First-principles data

We ran r2SCAN+rVV10 on an SnS-type monolayer of SnGeSeTe (Ge and Se above, Sn and Te below) (uniform polarization reversal at fixed lattice, s is the path length over all atoms) (remark: not checked against measurements; the gap closes away from the polar form, so it's sensitive to the k-mesh) and found that its energy relative to the start at s = 0.17 Å is 31.5 meV per 4-atom cell, its energy relative to the start at s = 0.31 Å is 110.5 meV per 4-atom cell, its energy relative to the start at s = 0.47 Å is 212.4 meV per 4-atom cell, its energy relative to the start at s = 0.63 Å is 302.2 meV per 4-atom cell and its energy relative to the start at s = 0.79 Å is 340.6 meV per 4-atom cell.